1. monoclinic hafnium(IV) oxide, Ta-for-Hf substitution paired with a Sc-for-Hf substitution, charge -1, spin 1/2, about C1 symmetry, nucleus: Hf with 7 O at 2.05 to 2.25 Å, 3.44 Å from the atom with the most spin: r2SCAN on HSE06 geometries Voronoi atomic spin population ρ 0.012 electrons
2. 4H-carborundum, antisite C on the Si sublattice paired with an Al-for-Si substitution, 4H polytype, charge 0, spin 1/2, on the quasi-cubic site of Si and the quasi-cubic site of Si, about C1 symmetry, nucleus: Si with 4 C at 1.87 to 1.94 Å, 1.94 Å from the atom with the most spin: DD-PBE0 on HSE06 geometries Voronoi atomic spin population ρ 0.007 electrons